DFT results

[r²SCAN] In6WO12 (R-3, no. 148), on the lattice of Tl6WO12: electron effective mass = 0.23 m_e
[r²SCAN] KBaP (F-43m, no. 216), +1.2% biaxial strain in the (110) plane: electron effective mass = 0.28 m_e
[SCAN+rVV10] Sn2PtS3Se3 (P3m1): electron effective mass = 0.45 m_e
[WC] copper cadmium germanium sulfide (Aem2, no. 39): electron effective mass = 0.11 m_e
[TASK] ordered Ba0.25Sr0.75O (Pm-3m, no. 221): electron effective mass = 0.52 m_e
[r²SCAN] ordered Sr0.5Ca0.5O (R-3m, no. 166): electron effective mass = 0.54 m_e
[mBJ] M'-LuTaO4 (P2/c), +1% biaxial strain in the (100) plane: electron effective mass = 2.70 m_e
[HSE] Li2KAsI6 (R-3, no. 148) (remark: doubtful): electron effective mass = 2.10 m_e
[GGA-PBEsol] Pb3Ti2O5F4 (I4/mmm): electron effective mass = 0.61 m_e
[LDA] Sr2ZrO2S2 (I4/mmm, no. 139) (remark: doubtful): electron effective mass = 0.62 m_e
[revTPSS] SrPbSn2O6 (P4/nbm): electron effective mass = 0.47 m_e
[GGA-PBEsol] KInF3 (R3, no. 146): electron effective mass = 0.70 m_e
[optB88-vdW] Rb3NbSe2Te2 (Fmm2, no. 42): electron effective mass = 0.87 m_e
[OFR2] CsNa2Sb (Fm-3m, no. 225): electron effective mass = 0.30 m_e
[r²SCAN] Sr4Cu4TeSSe4 (P-1): electron effective mass = 0.27 m_e
[HISS] N-niobium pentoxide, -1.5% biaxial strain in the (100) plane: electron effective mass = 0.68 m_e [lab value: unstrained Nb2O5 (phase not stated): electron mass 3 m_e (density-of-states)]
[HSE] Cs2NaRhF6 (Fm-3m, no. 225): electron effective mass = 1.73 m_e
[LAK] LuScO3 (R3m), on the lattice of GaScO3: electron effective mass = 0.79 m_e
[TASK] C8H4As2 (P21/c, no. 14) (remark: doubtful): electron effective mass = 1.99 m_e
[GGA-PBEsol] MgCd2Zn4Te7 (R3m, no. 160), +1.5% biaxial strain in the (0001) plane, other dimensions held: electron effective mass = 0.08 m_e
[HSEsol] InAl4NSb4 (I-4, no. 82), at 1 GPa: electron effective mass = 0.11 m_e
[HLE16] Rb2TeO2F4 (I4/m, no. 87): electron effective mass = 2.27 m_e
[rev-vdW-DF2] SeS (P1), +3% biaxial strain in the (001) plane (remark: doubtful: it relaxed to a cell whose proportions differ from the given one's by over 8%): electron effective mass = 0.76 m_e
[r2SCAN+rVV10] CsMg3ZnPAs2 (Pmm2, no. 25), -1.5% biaxial strain in the (010) plane, other dimensions held: electron effective mass = 0.33 m_e